We ran r²SCAN+rVV10 on Ge2 La2 Os1 (Cmcm) and found that its magnetic moment per atom is 0.00 μB per atom.
When Cl4 Mg1 Tl2 (I4/mmm) is calculated with r2SCAN, the magnetic moment per atom is 0.00 μB per atom.
When Mg3 O5 Ti2 (R-3m) is calculated with r2SCAN, the magnetic moment per atom is 0.00 μB per atom.
When C2 Nb1 V1 (R-3m) is calculated with r2SCAN (remark: the magnetic order is undecided), the magnetic moment per atom is 0.00 μB per atom.
We ran r2SCAN on SrFe2As2 (I4/mmm) and found that its magnetic moment per atom is 0.00 μB per atom.
When Bi4 K3 Te8 (P-3m1) is calculated with r2SCAN, the magnetic moment per atom is 0.00 μB per atom.
When BaTh2Au2Si4 (P-6m2) is calculated with PBE, the magnetic moment per atom is 0.00 μB per atom.
We ran r²SCAN+rVV10 on Tc1 W1 Zr2 (Fm-3m) and found that its magnetic moment per atom is 0.00 μB per atom.
We ran r2SCAN on vaterite-type YBO$_3$ (C2/c) and found that its magnetic moment per atom is 0.00 μB per atom.
When N1 O1 Ta1 (Pca2$_1$) is calculated with r2SCAN, the magnetic moment per atom is 0.00 μB per atom.
We ran r²SCAN+rVV10 on Cd2 F6 Hg1 (Immm) and found that its magnetic moment per atom is 0.00 μB per atom.
We ran r2SCAN on Mo2 Si3 Y3 (P6$_3$/mcm) and found that its magnetic moment per atom is 0.00 μB per atom.
When As2 Rh1 Ta2 Tc1 (P2$_1$/m) is calculated with PBEsol, the magnetic moment per atom is 0.00 μB per atom.
When tetragonal ThAs$_2$ is calculated with PBE, the magnetic moment per atom is 0.00 μB per atom.
When orthorhombic Ca$_2$Ge is calculated with r2SCAN, the magnetic moment per atom is 0.00 μB per atom.
We ran r2SCAN on Cr3GeC (Cmcm) and found that its magnetic moment per atom is 0.00 μB per atom.
When Ba1 Gd1 Sb1 (I4/mmm) is calculated with r²SCAN+rVV10, the magnetic moment per atom is 2.76 μB per atom.
When In1 O3 Sc1 (R3c) is calculated with r2SCAN, the magnetic moment per atom is 0.00 μB per atom.
When CsLiWO4 (P31c) is calculated with PBEsol, the magnetic moment per atom is 0.00 μB per atom.
We ran r²SCAN+rVV10 on rock-salt ZrP and found that its magnetic moment per atom is 0.00 μB per atom.
When K1 Nb2 S4 (Pmm2) is calculated with r2SCAN, the magnetic moment per atom is 0.00 μB per atom.
We ran r2SCAN on Cu1 Hf2 Sb3 (P-4m2) and found that its magnetic moment per atom is 0.00 μB per atom.
When O5 Rb2 Ti2 (C2/m) is calculated with r2SCAN, the magnetic moment per atom is 0.00 μB per atom.
We ran r2SCAN on Ta2Be (I4/mcm) and found that its magnetic moment per atom is 0.00 μB per atom.
When I1 K1 O3 (R3c) is calculated with r2SCAN, the magnetic moment per atom is 0.00 μB per atom.
We ran r2SCAN on LaPaIr2 (Pmmn) and found that its magnetic moment per atom is 0.00 μB per atom.
When Na3MgSbS (P4/nmm) is calculated with r²SCAN+rVV10, the magnetic moment per atom is 0.00 μB per atom.
We ran r²SCAN+rVV10 on Mo1 O3 (Ama2) and found that its magnetic moment per atom is 0.00 μB per atom.
We ran r²SCAN+rVV10 on I1 N1 Zn2 (Pnma) and found that its magnetic moment per atom is 0.00 μB per atom.
When Ge1 La1 Ni1 (P4/nmm) is calculated with r2SCAN, the magnetic moment per atom is 0.00 μB per atom.
When Lu1 Pd2 Rh1 (P4/mmm) is calculated with r2SCAN, the magnetic moment per atom is 0.00 μB per atom.
When ordered W$_{0.75}$Mo$_{0.25}$C (P-6m2) is calculated with r2SCAN, the magnetic moment per atom is 0.00 μB per atom.